Within PET-OMat-S (machine-learned potential), intermetallic Pd2LiCd5 (No. 65) is found to have a Hill-averaged shear modulus GH of 20.84 GPa, a Young's modulus (Voigt–Reuss–Hill average) of 57.15 GPa, a ν (Hill average) of 0.371, an aggregate compressional wave velocity VP of 3.420 km/s, a transverse acoustic velocity vT in polycrystalline form of 1.547 km/s and a θD from the mean sound velocity of 195.9 K. Within r²SCAN, SnSiO4 (No. 13) is found to have a Hill-averaged shear modulus GH of 135.6 GPa, a Young's modulus (Voigt–Reuss–Hill average) of 345.6 GPa, a ν (Hill average) of 0.274, an aggregate compressional wave velocity VP of 8.492 km/s and a transverse acoustic velocity vT in polycrystalline form of 4.737 km/s. Sr2K2AsPO8 (Amm2) was studied in MACE-MPA-0 (machine-learned potential), where its Hill-averaged shear modulus GH equals 32.77 GPa, its Young's modulus (Voigt–Reuss–Hill average) equals 82.87 GPa, its ν (Hill average) equals 0.264, its aggregate compressional wave velocity VP equals 5.387 km/s, its transverse acoustic velocity vT in polycrystalline form equals 3.049 km/s and its θD from the mean sound velocity equals 397.4 K. Within PBEsol, NiWF6 (nickel tungsten fluoride) (No. 148) is found to have a Hill-averaged shear modulus GH of 20.58 GPa, a Young's modulus (Voigt–Reuss–Hill average) of 49.96 GPa, an elastic modulus C11 of 46.54 GPa, an elastic modulus C12 of 4.95 GPa, an elastic modulus C13 of 27.54 GPa and an elastic modulus C33 of 79.62 GPa.